DFT results

monoclinic Cs3CmF6 (space group P2_1/c, no. 14) | r²SCAN | shortest Cm–F bond length 2.28 Å | closest Cs–F contact distance 2.90 Å
monoclinic GeSc4Te4 (space group C2/m, no. 12) | HSE | computed band-gap energy 0.0 eV